DFT results

Q: What does HSE06 on r2SCAN geometries give for an O atom (bonded to 1 In, 1 Ga and 2 Zn at 1.86 to 2.23 Å) in non-crystalline InGaZnO4 (quenched structure 5, no defects) (remark: such values missed their lab check; a learned potential made the glass)?
A: The nuclear quadrupole coupling constant C_Q of ¹⁷O is -1.93 MHz.

Task: estimate the r2SCAN with semicore states result for an O atom (bonded to 2 Ga and 1 Zn at 1.85 to 2.03 Å) in amorphous In-Ga-Zn oxide (In:Ga:Zn = 1:2:1) (defect-free, quenched sample 4) (remark: such values missed their lab check; a learned potential made the glass).
Answer: nuclear quadrupole coupling constant C_Q of ¹⁷O 5.62 MHz